Simulation summary

| Formula | Symmetry | Functional | Magnetic moment per atom [μB/atom] |
|---|---|---|---|
| SrCaYRuO₆ | Pc | DFT-r2SCAN | 0.00 |